At the PBE0-D3(BJ)//ωB97X-D3(BJ) level, dissociative electron attachment to gas-phase SeS2 yielding SeS⁻ + S (remark: not checked against measurements) shows a thermochemical threshold at 0 K of 0.64 eV.
At the r2SCAN-D4//PBE0-D3(BJ) level, the gas-phase reaction Ga(OH)2 → Ga(OH) + OH (remark: not checked against measurements) shows a bond-breaking enthalpy at 298 K of 225.7 kJ/mol.
According to ωB97M-V/SMD//B3LYP-D4, the aqueous cleavage of the Ga-As bond of Ga(OH)2(H2O)-AsH2 (a cluster model of GaAs) by acetic acid (3 further explicit waters, etchant at 1 mol/L, a path on which the metal first binds the new group) (remark: this method missed its lab check; in ωB97M-V/SMD it lies below a neighboring minimum, so is no barrier from that side; includes the metal's uptake of water; the metal may hold too few waters) has a G_rel of the 3rd TS (Ga-As bond-breaking step, T = 25 °C, zero at isolated reactants) of 5.5 kJ/mol.
At the RPA@PBEsol//r2SCAN+rVV10 level, HF on α-cristobalite SiO2(101) with 4.9 F/nm² (undissociated, 0.61 molecules/nm²) (remark: not checked against measurements) shows an adsorption energy E_ads (negative = exothermic) of -0.13 eV.
At the r2SCAN on HSE06 geometries level, a Cr_Si center in diamond cubic silicon (charge -1, spin 3/2, about C3v symmetry, nucleus: Si with 3 Si at 2.32 to 2.36 Å and 1 Cr at 2.43 Å, 2.43 Å from the atom with the most spin, mean of 3 alike) shows a net spin within the atom's Voronoi cell of -0.100 electrons.
According to r2SCAN with half a core hole, an O atom (neighbours Zn at 1.95 Å (which has 4 O), In at 2.11 Å (5 O), In at 2.16 Å (6 O), In at 2.24 Å (6 O)) in amorphous 2:2:1 indium-gallium-zinc oxide (non-defective cell, melt-quench realization 3, spectrum broadened by 1 eV, photon energies calibrated using the experimental ZnO peak) (remark: not checked against measurements; a learned potential made the glass) has a X-ray absorption cross-section σ at O K-edge peak 1 of 4 of 1.06 Mb, a σ_abs at O K-edge peak 2 of 4 of 1.03 Mb, an O K-edge XAS peak height (absolute cross section, 3rd of 4 peaks) of 0.92 Mb and a σ_peak (O K-edge, peak 4 of 4) of 0.52 Mb.
According to scalar-relativistic r2SCAN, the Al–Mn pair (neutral atoms, isolated) (lowest electronic state found, relative to the separated-atom limit) (remark: not checked against measurements) has a pair potential V(r) at r = 0.45 Å of 908.5 eV, a pair potential V(r) at r = 0.5 Å of 670.2 eV, a pair potential V(r) at r = 0.6 Å of 392.2 eV, a pair potential V(r) at r = 0.7 Å of 247.2 eV, a pair potential V(r) at r = 0.8 Å of 158.4 eV and a pair potential V(r) at r = 0.9 Å of 98.60 eV.
According to BEEF-vdW on rescaled rev-vdW-DF2 geometries, the As_W defect 4.6 Å below the W(100) surface (remark: the same calculation in rev-vdW-DF2 missed its lab check on pure metals) has a substitution energy of As for W (As referenced to gas-phase AsH3 minus 3/2 H2, W to solid W) of 1.50 eV.
According to rev-vdW-DF2//r2SCAN+rVV10, the reaction EtOH → OEt* + H* (by O-H scission; EtOH = ethanol) on bare Cu(111) slab (surface cell area 0.88 nm²) (remark: r2SCAN+rVV10 missed its lab check on barriers) has an energy barrier with respect to the adsorbed state of 1.17 eV and a transition-state level, with the zero of energy at the separated reactants of 0.71 eV.
According to DFT-r2SCAN, an O vacancy near the interface of La-doped HfO2/SiO2 on Si(001) (4.8 Å into the amorphous HfO2 from interface 2, the first interface of SiO2 with HfO2, total charge +1, reaction: H in the O vacancy → the vacancy + H on a nearby anion) (remark: one path at one site in one model; the products have a lower arrangement; only H's modes are counted; not checked against measurements) has a ZPE(TS) − ZPE(initial state), H isotope of -0.070 eV, a zero-point energy correction to the forward activation energy, with deuterium of -0.050 eV, a ΔZPE‡_rev (H) of -0.173 eV, a zero-point energy correction to the reverse barrier for deuterium of -0.123 eV, a ΔE_ZPE (reaction, H) of 0.103 eV and a ZPE correction to ΔE_rxn with D in place of H of 0.073 eV.
At the transition-state theory on r2SCAN+rVV10 level, the etch step *MoCl3 + *Cl → MoCl4(g) (the Mo is an adatom, and takes Cl from the terrace) on Mo(110) with 5.4 Cl per nm² on its terrace (1.12 nm² cell) (remark: not checked against measurements; a structure isn't fully relaxed; the products lie above the transition state) shows a decimal logarithm of the rate constant for surmounting the barrier (s⁻¹) at T = 25 °C of 8.4, a decimal logarithm of the rate constant for surmounting the barrier (s⁻¹) at T = 250 °C of 10.1 and a decimal logarithm of the rate constant for surmounting the barrier (s⁻¹) at T = 600 °C of 11.0.
At the PBE0-D3(BJ)//ωB97X-D3(BJ) level, the gas-phase ion-pair formation e⁻ + ZnMe(dmae) → Zn(dmae)⁺ + CH3⁻ + e⁻ (dmae: 2-dimethylaminoethoxo) (remark: not checked against measurements) shows a thermochemical threshold at 0 K of 9.76 eV.
According to ωB97M-V/SMD//B3LYP-D4, the cleavage of the Zn–O bond in the Zn(OH)(H2O)2–OZn(OH)(H2O)2 cluster (a model of In, Ga, Zn or Sn oxide, e.g. IGZO or ITO) by aqueous HF2⁻ (plus 3 explicit H2O, etchant conc. 1 M, route beginning with attachment of the incoming group to the metal) (remark: this method missed its lab check; the metal has fewer neighbors than in many solids, so may react far more easily than its film; the metal may hold too few waters; ωB97M-V's barriers on metals are below measured ones; forms with a further bridge, which can be much lower, were left out) has a gas-phase electronic component of the free-energy barrier at 25 °C of 62.6 kJ/mol, an implicit-solvent correction to the activation free energy at 25 °C of -22.2 kJ/mol, a ΔZPVE term in ΔG‡ (25 °C) of -0.8 kJ/mol, a thermal enthalpy contribution to ΔG‡ at 25 °C of -5.3 kJ/mol and a contribution of the entropy of activation to ΔG‡ at 25 °C (−TΔS‡) of 11.1 kJ/mol.
According to one-shot HSE06 on r2SCAN+rVV10 orbitals and geometries, an unsupported (11-20) slab of corundum-type α-Ga2O3 (space group R-3c) containing 6 cation layers (indexed with a = 5.0 Å, b = 5.0 Å, c = 13.4 Å, coverage of 2 HF per 39 Å² on each surface) (remark: not checked against measurements; sensitive to the arrangement of H; the k-mesh can miss a band edge) has an electron affinity measured from the bulk E_C to the mean of the two surface vacuum levels of 4.38 eV.
At the r2SCAN on r2SCAN+rVV10 geometries level, a C atom (bonded to 2 O and C, and to N of the surface) of intact adsorbed acetic acid on bare cubic TaN(100), distorted (coverage 0.65 per nm²) (remark: the thin slab distorts; the surface is metastable, as it has a lower form; at best metastable, as a reacted form is lower) shows an atoms-in-molecules (AIM) charge on C in the ground state of 1.31 e, a C Bader charge (core-hole state, incl. hole charge) of 0.16 e and an adsorbate Bader electron gain in the core-hole state (overstates charge transfer) of 0.98.
At the DFT-r2SCAN level, Co-site Ni at the Σ11 symmetric tilt grain boundary with (113) boundary plane and [1-10] tilt axis in fluorite CoSi2 (1 solute atom per 0.94 nm²) (remark: not checked against measurements; the host has moments that may be an artifact; the fracture surfaces are metastable) shows a ΔW_sep per solute atom (Rice-Wang), solute at the most stable site of either fracture surface, negative for embrittlement of -0.42 eV, a change in ideal work of separation per area, solute in its most stable free-surface site on either side of -0.07 J/m2 and an E_seg^FS (substitutional in bulk CoSi2 → lowest-energy site on either fracture surface, negative = bound) of -0.29 eV.
At the ωB97X-D3(BJ) level, the transition state of the gas-phase protolysis Rh(acac)(cod) + N2H4 → Rh(NH2NH)(cod) + Hacac (singlet path; Hacac: acetylacetone (enol), acac: acetylacetonate, cod: 1,5-cyclooctadiene) shows a modulus of the imaginary frequency ω‡ of 270 cm⁻¹ and an overall charge on the first reactant's atoms by Hirshfeld (stockholder) partitioning of -0.15 e.
According to DFT-r2SCAN, an O atom (bonded to 2 In and 1 Zn; to 2 In and 2 Zn without the defect; 2.90 Å from the defect) at interstitial H (charge -1; as H on metal; nearest metals Zn at 1.5 Å, Zn at 1.9 Å, Zn at 2.3 Å, In at 2.7 Å and Zn at 3.3 Å) in amorphous 2:1:2 indium-gallium-zinc oxide (remark: such values missed their lab check; a learned potential made the glass; usually not the lowest form at this charge; includes a lasting rearrangement of the glass) has a ¹⁷O quadrupolar coupling constant C_Q of 3.44 MHz and a η_Q of 0.44.
At the r2SCAN (VASP) level, Tl on Ga's site at the intrinsic stacking fault on (111) in GaP (F-43m) (charge 0) (remark: not checked against measurements; no larger than its uncertainty) shows a change in the fault energy per 1% of sites (of the Ga sites, estimated for a dilute random solution) of -0.2 mJ/m².
At the rev-vdW-DF2//r2SCAN+rVV10 level, AlMe3 adsorbed on fluorinated rutile TiO2(110), with 5.2 terminal F and 5.2 bridging F per nm² (undissociated, 0.87 molecules/nm²) (remark: not checked against measurements; the gap nearly closes, so it's sensitive to the cell and method; depends on the slab's thickness; counts from the monomer, though the vapour can be largely dimers; the surface is metastable, as it has a lower form; at best metastable, as a reacted form is lower in r2SCAN+rVV10) shows an adsorption energy E_ads (negative = exothermic) of -0.36 eV.
At the DFT-HSE06 level, an O vacancy (charge +1; the missing O was bonded to 2 Ga and 1 Zn; nearest metals Ga at 1.8 Å, Ga at 1.8 Å, Zn at 2.2 Å, Ga at 3.2 Å and In at 3.4 Å) in amorphous InGaZnO4 with a low mass density of 5.24 g cm⁻³ (remark: not checked against measurements; a learned potential made the glass) shows an energy of charge state q minus the mean energy of states q−1 and q+1 (q is never stable when positive) of 0.92 eV.
At the PBEsol + Kubo-Greenwood level, amorphous PdAl (melt-quenched, atoms at rest) (remark: the same calculation in r2SCAN missed its lab check on glasses; a learned potential made the glass) shows a ρ_0 of 101 μΩ-cm.
According to DFT-HSE06, a Cl_i center in cubic AsIn4P3 (P-43m) (chemically ordered alloy, elemental reservoirs (Δμ_i = 0 for all species)) (remark: a lower state may be missing; not checked against measurements) has an energy of defect formation with the Fermi level at the gap centre of 1.09 eV, a preferred defect charge q with the electron chemical potential at mid-gap of 1 e, a formation energy (charge +1, Fermi level at VBM) of 0.52 eV and a formation energy (charge -1, Fermi level at VBM) of 2.38 eV.
According to HISS, N_O + H near the interface of amorphous HfO2 on amorphous InGaZn4O7 (2.7 Å into the a-InGaZn4O7 from interface 1) (remark: one site in one model; the passivant doesn't stay bonded at the defect; includes a wider rearrangement of the stack; the same calculation in HSE06 missed its lab check) has an E(+4/0) − E_V, with E_V of amorphous InGaZn4O7 of 2.09 eV.